Ta2Se (No. 129), Ru_Ta defect (13-fold site), 1 in 16 by DFT-HSE06 (remark: doubtful: it includes the strain energy of another functional's geometry) → substitution energy 0.36 eV
ordered W0.75Mo0.25Se0.75Te1.25 (No. 8), Bi_Se defect (site 3 of 3), 1 in 6 by M06-SX (remark: doubtful: a missing or small moment may come from starting with too little spin, or none) → net spin moment of the cell 0.000 μB, largest spin moment on one atom 0.000 μB